Calculated properties

harmonic transition-state theory on r2SCAN+rVV10//rev-vdW-DF2 gives SiHBr* → SiH* + Br* on C49 TiSi2(021) (Si-terminated, a < c < b setting) (remark: the same calculation in rev-vdW-DF2 missed its lab check on barriers) a log10 of the forward rate constant in s⁻¹ (200 °C) of 10.2, a log10 of the forward rate constant in s⁻¹ (300 °C) of 10.6, a log10 of the forward rate constant in s⁻¹ (400 °C) of 10.9 and a log10 of the backward rate constant in s⁻¹ (300 °C, per site at unit coverages) of 4.1.